Computed values

[PET-OMat-S (machine-learned potential)] BaPbZr₂O₆ (P4/mmm, #123), +3% uniaxial strain along [110]: elastic strain energy = 8.334 meV/atom, uniaxial stress (+ tensile, − compressive) = 5.956 GPa
[MACE-MPA-0 (machine-learned potential)] Hf2TiMoSi2 (P21/m), +2.4% biaxial strain in the (010) plane, other dimensions held: elastic strain energy = 22.82 meV/atom, ⟨σ_∥⟩ (tension positive) = 8.478 GPa
[PET-OMat-S (machine-learned potential)] Ru₃Ir₂Co (C2/m, #12), -0.5% biaxial strain in the (100) plane: elastic strain energy = 1.227 meV/atom, ⟨σ_∥⟩ (tension positive) = -2.969 GPa
[PBE+D3] AlOCl (Pmmn, #59), +2% uniaxial strain along [100], other dimensions held: elastic strain energy = 3.594 meV/atom, uniaxial stress (+ tensile, − compressive) = 3.738 GPa
[PET-MAD-S 1.6+D3(BJ) (machine-learned potential)] ZrTiO₄ (C2/m, #12), -1.5% biaxial strain in the (001) plane, other dimensions held: elastic strain energy = 7.356 meV/atom, ⟨σ_∥⟩ (tension positive) = -6.389 GPa
[PET-OMat-S (machine-learned potential)] cubic SrTiO3 (Pm-3m), +0.8% biaxial strain in the (001) plane: elastic strain energy = 1.646 meV/atom, ⟨σ_∥⟩ (tension positive) = 2.657 GPa
[DFT-PBE] chalcopyrite AgAlSe2 (I-42d), -4.5% biaxial strain in the (100) plane: elastic strain energy = 18.54 meV/atom, ⟨σ_∥⟩ (tension positive) = -2.622 GPa
[PET-MAD-S 1.6 (machine-learned potential)] Cr₃B₄ (Immm, #71), -1% biaxial strain in the (001) plane: elastic strain energy = 3.106 meV/atom, ⟨σ_∥⟩ (tension positive) = -6.470 GPa
[PET-OMat-S (machine-learned potential)] In₂GeGa₂Te₅ (R3m, #160), -1.5% biaxial strain in the (0001) plane: elastic strain energy = 3.030 meV/atom, ⟨σ_∥⟩ (tension positive) = -1.123 GPa
[rigid-ion Morse (force field)] Ba₂SrTi₃O₉ (Cm, #8), -0.5% biaxial strain in the (001) plane (remark: doubtful): elastic strain energy = 0.751 meV/atom, ⟨σ_∥⟩ (tension positive) = -1.934 GPa
[DFT-PBE] anatase TiO₂ (I4₁/amd, #141), -0.75% uniaxial strain along [001]: elastic strain energy = 0.267 meV/atom, uniaxial stress (+ tensile, − compressive) = -0.799 GPa
[PBE+D3(BJ)] Al2NP (R3m), +2% biaxial strain in the (0001) plane: elastic strain energy = 8.591 meV/atom, ⟨σ_∥⟩ (tension positive) = 4.524 GPa